Calculated properties

We ran DFT-PBEsol on Cs2NaTa3O9 (P-3m1) and found that its ρ is 8.131 g cm⁻³, its mean distance to the closest neighbouring atom is 2.187 Å, its cell length a is 5.737 Å, its c lattice constant is 6.991 Å and its average nearest-neighbor distance at the 12-coordinate Cs site is 2.878 Å. When Pd2In3 (P63/mmc) is calculated with DFT-r2SCAN, the ρ is 8.661 g cm⁻³, the mean distance to the closest neighbouring atom is 2.728 Å, the cell length a is 4.396 Å, the c lattice constant is 12.77 Å and the mean radius of the first coordination shell around the indium site is 3.010 Å. We ran r2SCAN+D3(BJ) on Zr3S4SeTe (P3m1) and found that its ρ is 4.604 g cm⁻³, its mean distance to the closest neighbouring atom is 2.627 Å, its cell length a is 3.727 Å, its c lattice constant is 18.25 Å and its average nearest-neighbor distance at the 6-coordinate Zr site is 2.641 Å. We ran r2SCAN+rVV10 on MoNbSe2Te2 (P3m1) and found that its ρ is 7.027 g cm⁻³, its mean distance to the closest neighbouring atom is 2.638 Å, its cell length a is 3.514 Å, its c lattice constant is 13.30 Å and its average nearest-neighbor distance at the 6-coordinate Mo site is 2.653 Å. We ran DFT-PBEsol on Co3Ge (Pm-3m) and found that its ρ is 9.533 g cm⁻³, its mean distance to the closest neighbouring atom is 2.486 Å, its cell length a is 3.516 Å and its average nearest-neighbor distance at the 12-coordinate Co site is 2.486 Å. We ran DFT-PBEsol on Ag2SbInSe4 (Ama2) and found that its ρ is 5.599 g cm⁻³, its mean distance to the closest neighbouring atom is 2.606 Å, its cell length a is 8.929 Å, its lattice constant b is 8.433 Å, its c lattice constant is 12.10 Å and its average nearest-neighbor distance at the 4-coordinate In site is 2.626 Å. When Cu3IrZn8 (Pm-3m) is calculated with DFT-r2SCAN, the ρ is 7.957 g cm⁻³, the mean distance to the closest neighbouring atom is 2.480 Å, the cell length a is 5.739 Å and the average nearest-neighbor distance at the 4-coordinate Zn site is 2.485 Å. When Sr2UNiO6 (Fm-3m) is calculated with DFT-PBEsol, the ρ is 7.069 g cm⁻³, the mean distance to the closest neighbouring atom is 2.175 Å, the cell length a is 8.111 Å and the average nearest-neighbor distance at the 6-coordinate Ni site is 1.994 Å. We ran DFT-r2SCAN on NbCoSi (Imma) and found that its ρ is 7.783 g cm⁻³, its mean distance to the closest neighbouring atom is 2.500 Å, its cell length a is 4.810 Å, its lattice constant b is 4.836 Å, its c lattice constant is 6.601 Å and its average nearest-neighbor distance at the 6-coordinate Co site is 2.384 Å. When Sc2Pd6B (Fm-3m) is calculated with DFT-r2SCAN, the ρ is 9.109 g cm⁻³, the mean distance to the closest neighbouring atom is 2.264 Å, the cell length a is 8.138 Å and the mean radius of the first coordination shell around the palladium site is 2.089 Å. We ran DFT-PBEsol on TiCo4Al3 (I4/mmm) and found that its ρ is 6.534 g cm⁻³, its mean distance to the closest neighbouring atom is 2.459 Å, its cell length a is 4.027 Å, its c lattice constant is 11.43 Å and its average nearest-neighbor distance at the 8-coordinate Ti site is 2.475 Å. When NiCo2CuAl4 (R-3m) is calculated with DFT-r2SCAN, the ρ is 6.142 g cm⁻³, the mean distance to the closest neighbouring atom is 2.456 Å, the cell length a is 4.048 Å, the c lattice constant is 19.89 Å and the average nearest-neighbor distance at the 8-coordinate Ni site is 2.474 Å. We ran DFT-r2SCAN on CsZn4Bi3 (P4/mmm) and found that its ρ is 7.100 g cm⁻³, its mean distance to the closest neighbouring atom is 2.938 Å, its cell length a is 4.560 Å, its c lattice constant is 11.49 Å and its average nearest-neighbor distance at the 9-coordinate Zn site is 3.086 Å. When CdRu2P (Cmcm) is calculated with DFT-r2SCAN, the ρ is 9.377 g cm⁻³, the mean distance to the closest neighbouring atom is 2.441 Å, the cell length a is 3.075 Å, the lattice constant b is 13.20 Å, the c lattice constant is 6.032 Å and the average nearest-neighbor distance at the 13-coordinate Cd site is 2.993 Å. When Au4Cu3Li (I4/mmm) is calculated with DFT-PBEsol, the ρ is 14.38 g cm⁻³, the mean distance to the closest neighbouring atom is 2.679 Å and the average nearest-neighbor distance at the 12-coordinate Li site is 2.725 Å. When Sr3Ag2Zn2As4 (P-3m1) is calculated with DFT-r2SCAN, the ρ is 5.700 g cm⁻³, the mean distance to the closest neighbouring atom is 2.739 Å, the cell length a is 4.426 Å, the c lattice constant is 15.61 Å and the average nearest-neighbor distance at the 3-coordinate Ag site is 2.556 Å.